In the lab, ZnS (P63mc) shows a band gap of 3.85 eV (4H). GLLB-SC predicts that 4H-zinc(II) sulfide has a theoretical band gap of 3.51 eV.

GGA-PBEsol predicts that MgAuN [F-43m, no. 216] has a volume of 13.9 Å³/atom.

RPBE gives ordered Sc0.5In0.5N [P4/mmm, no. 123] an elastic constant C33 of 258.6 GPa and an elastic constant C44 of 124.7 GPa.

SevenNet-l3i5 (machine-learned potential) predicts that ordered Ge0.25Si0.75O2 [C2/m, no. 12] (+0.75% biaxial strain parallel to (100)) has a volume of 8.5 Å³/atom.

PET-OMAD-S (machine-learned potential) gives CuBSe2 [P3m1, no. 156] an energy of formation of 0.07 eV/atom.

In experiments on unstrained Mg3P2 (Ia-3), the band gap is 1.6 eV (approximate value). GGA-PBEsol gives Mg3P2 [Pn-3m] (-1.5% biaxial strain in the (111) plane) a theoretical smallest direct gap of 0.998 eV.

r2SCAN meta-GGA gives ordered Cd0.75Zn0.25Te [Cm, no. 8] (+3% biaxial strain parallel to (001)) a lattice constant a of 17.41 Å, a lattice constant b of 4.684 Å, a lattice constant c of 7.761 Å, a density of 5.507 g/cm³, a mean distance to the nearest neighbour of 2.770 Å and a shortest distance from Cd to its first shell of neighbours of 2.811 Å.

HSE06 hybrid DFT predicts that In3GaO6 [R3] has a theoretical band gap of 2.69 eV.